Calculated properties

crystal  system  functional  remark  standard deviation over sites of the formation energy (charge +1) [eV]
F_O defect in amorphous InGaZnO4  Fermi level at the conduction-band minimum, relative to ½F2 and ½O2  HSE06 (relaxed in HSE06)  a learned potential made the glass; not checked against measurements; some sites trap no further electrons  0.32